Within PET-OMat-S (machine-learned potential), A15 Ta₃Sn is found to have a ΔEf of -0.04 eV per atom.